At the DFT-PBEsol level, the (0001) surface of D019 InTi3 [#194] (4.7-Å-thick slab) shows an average nearest-neighbour interatomic distance of 2.702 angstrom, a film thickness (nucleus to nucleus) of 2.957 angstrom and a smallest interatomic separation of 2.628 angstrom.